Simulation summary

Task: estimate the r²SCAN + T-matrix and Boltzmann transport result for Te on C's site in 4H-SiC in P63mc (4H polytype, quasi-cubic (k) C site, neutral, 1e20 defects/cm³, averaged over directions) (remark: this method missed its lab check).
Answer: reduction of the lattice thermal conductivity at 300 K 68 % and added thermal resistivity at 300 K 5.0 m K/kW